crystal	system	functional	remark	adsorption energy for molecular (undissociated) adsorption, negative if favourable [eV]
hydroxylated monoclinic ZrO$_2$($\bar{1}$11) with 4.5 bridging OH nm⁻²	bis(ethylcyclopentadienyl)ruthenium adsorbed on a full inhibitor layer of ethanol (bound by EtOH + OH* → C2H5O* + H2O; 4.5 per nm²), less one molecule per cell,, 1.33 nm² supercell	ωB97M-V//r²SCAN+rVV10	not checked against measurements	-1.06
pristine Mo(110)	N,N-dimethylaniline adsorbed, 1.12 nm² supercell	r²SCAN+rVV10	-	-3.58